1. Hf2Ti4PtSb in Pm: GGA-PBEsol D(E) averaged from about 0.2 eV below to about 0.2 eV above EF 0.915 states/eV per atom
2. VNiGe in P-6m2: r²SCAN D(E) averaged from about 0.2 eV below to about 0.2 eV above EF 0.999 states/eV per atom, mean carrier speed at the Fermi energy 1.907 10⁵ m/s, energy relative to the Pnma phase 94.60 meV/atom